compound & symmetry & functional & result \\
\hline
Zr$_{2}$Rh$_{2}$BiAs & Pm, #6 & r²SCAN & average Bader volume of Zr 14.9 Å^3; average Bader volume of Rh 21.2 Å^3; average Bader volume of Bi 27.0 Å^3; average Bader volume of As 22.7 Å^3 \\
ordered RhIn$_{0.8}$Ga$_{0.2}$ & P4/mmm, #123 & r²SCAN & average Bader volume of Rh 17.6 Å^3; average Bader volume of In 14.8 Å^3; average Bader volume of Ga 11.3 Å^3 \\
Ca(SCN)2·2H2O & Pnma & r2SCAN+rVV10 & average Bader volume of Ca 12.2 Å^3; average Bader volume of C 11.3 Å^3; average Bader volume of O 16.3 Å^3; average Bader volume of N 21.0 Å^3; average Bader volume of H 2.3 Å^3; average Bader volume of S 27.7 Å^3 \\
RbTl$_{2}$BSe$_{3}$ & P2$_{1}$/m, #11 & r2SCAN+rVV10 & average Bader volume of Rb 26.9 Å^3; average Bader volume of Tl 31.8 Å^3; average Bader volume of B 7.6 Å^3; average Bader volume of Se 33.6 Å^3 \\
K$_{5}$AuO$_{2}$At$_{2}$ & Pbam, #55 & r2SCAN+rVV10 & average Bader volume of K 20.7 Å^3; average Bader volume of Au 30.9 Å^3; average Bader volume of O 18.2 Å^3; average Bader volume of At 54.4 Å^3 \\
Y5Ni19 & R-3m & r²SCAN & average Bader volume of Y 14.2 Å^3; average Bader volume of Ni 13.5 Å^3 \\
Ni$_{5}$SiSb & P4/mmm, #123 & r²SCAN & average Bader volume of Ni 11.9 Å^3; average Bader volume of Si 10.7 Å^3; average Bader volume of Sb 16.5 Å^3 \\
Sr$_{2}$Pt$_{4}$SnSi$_{3}$ & P-4m2, #115 & r²SCAN & average Bader volume of Sr 17.1 Å^3; average Bader volume of Pt 24.8 Å^3; average Bader volume of Sn 18.5 Å^3; average Bader volume of Si 14.2 Å^3 \\